Calculated properties

Within PBEsol, a (100) surface slab of Sn<sub>3</sub>PdBa (ca. 10 Å thick, outermost palladium exchanged for platinum) is found to have an avg. NN distance r<sub>NN</sub> of 2.826 Å, a thickness between the outermost atoms of 7.635 Å and a substituent–host NN distance in the slab of 2.578 Å. Within r²SCAN, the (110) surface of RuIr4 in I4/m (12.8 Å film) is found to have an avg. NN distance r<sub>NN</sub> of 2.629 Å, a z<sub>max</sub> − z<sub>min</sub> of the slab's atomic positions of 11.65 Å and a smallest interatomic separation of 2.568 Å. A (001) surface slab of CoIr<sub>3</sub>Ru (thickness t ≈ 10 Å (ordered-cell indices), Rh substitution at the outermost Ir sites) was studied in PBEsol, where its avg. NN distance r<sub>NN</sub> equals 2.565 Å, its thickness between the outermost atoms equals 8.109 Å and its substituent–host NN distance in the slab equals 2.598 Å. GaTi<sub>2</sub>C(11-20) in R-3m (film thickness 6.1 Å) was studied in r²SCAN, where its avg. NN distance r<sub>NN</sub> equals 2.197 Å, its z<sub>max</sub> − z<sub>min</sub> of the slab's atomic positions equals 4.494 Å and its smallest interatomic separation equals 2.009 Å. Au<sub>2</sub>Sr<sub>2</sub>Sb(010) in Immm (film thickness 9.9 Å) was studied in r²SCAN, where its avg. NN distance r<sub>NN</sub> equals 2.997 Å, its z<sub>max</sub> − z<sub>min</sub> of the slab's atomic positions equals 9.541 Å and its smallest interatomic separation equals 2.727 Å. Within r²SCAN, Pd<sub>4</sub>Sr<sub>2</sub>As<sub>3</sub>(100) in I-4m2 (film thickness 8.5 Å) is found to have an avg. NN distance r<sub>NN</sub> of 2.620 Å, a z<sub>max</sub> − z<sub>min</sub> of the slab's atomic positions of 6.713 Å and a smallest interatomic separation of 2.389 Å. A (001) surface slab of Bi<sub>2</sub>Pd<sub>4</sub>Sr (thickness t ≈ 11 Å (ordered-cell indices), Sn substitution at the outermost Bi sites) was studied in PBEsol, where its avg. NN distance r<sub>NN</sub> equals 2.774 Å, its thickness between the outermost atoms equals 8.894 Å and its substituent–host NN distance in the slab equals 2.641 Å. Within r²SCAN, Ni<sub>7</sub>Co<sub>2</sub>(11-20) in P-31m (film thickness 6.4 Å) is found to have an avg. NN distance r<sub>NN</sub> of 2.394 Å, a z<sub>max</sub> − z<sub>min</sub> of the slab's atomic positions of 5.457 Å and a smallest interatomic separation of 2.379 Å. The (10-10) surface of LaRuIn in P-62m (6.4 Å film) was studied in r²SCAN, where its avg. NN distance r<sub>NN</sub> equals 2.592 Å, its z<sub>max</sub> − z<sub>min</sub> of the slab's atomic positions equals 5.181 Å and its smallest interatomic separation equals 2.328 Å. The (010) surface of Y3FeAg in P21/m (5.7 Å film) was studied in r²SCAN, where its avg. NN distance r<sub>NN</sub> equals 2.602 Å, its z<sub>max</sub> − z<sub>min</sub> of the slab's atomic positions equals 4.271 Å and its smallest interatomic separation equals 2.236 Å. Within PBEsol, RuNdAsO(100) in P4/nmm (film thickness 4.0 Å) is found to have an avg. NN distance r<sub>NN</sub> of 2.266 Å, a z<sub>max</sub> − z<sub>min</sub> of the slab's atomic positions of 2.724 Å and a smallest interatomic separation of 2.186 Å. A free-standing 2D crystal of PbMgBr<sub>4</sub> in P2/m (1-layer slab) was studied in HSE06+D3, where its avg. NN distance r<sub>NN</sub> equals 2.755 Å, its thickness between the outermost atoms equals 3.226 Å, its unit cell dimension a equals 4.069 Å and its cell length b equals 7.348 Å. A (001) surface slab of AuYSi (thickness t ≈ 12 Å (ordered-cell indices), Nd substitution at the outermost Y sites) was studied in PBEsol, where its avg. NN distance r<sub>NN</sub> equals 2.691 Å, its thickness between the outermost atoms equals 10.81 Å and its substituent–host NN distance in the slab equals 3.009 Å. Within r²SCAN, Zn<sub>3</sub>Pt(100) in I4/mmm (film thickness 9.3 Å) is found to have an avg. NN distance r<sub>NN</sub> of 2.609 Å, a z<sub>max</sub> − z<sub>min</sub> of the slab's atomic positions of 7.616 Å and a smallest interatomic separation of 2.562 Å. Within r²SCAN, SnY<sub>4</sub>Te<sub>4</sub>(010) in C2/m (film thickness 4.3 Å) is found to have an avg. NN distance r<sub>NN</sub> of 2.939 Å, a z<sub>max</sub> − z<sub>min</sub> of the slab's atomic positions of 3.206 Å and a smallest interatomic separation of 2.931 Å. Within PBEsol, a (010) film of Ir2MnTe6 (about 8 Å thick (on the ordered crystal's own axes), with Nb for the outermost Ir) is found to have an avg. NN distance r<sub>NN</sub> of 2.609 Å, a thickness between the outermost atoms of 7.218 Å and a substituent–host NN distance in the slab of 2.627 Å.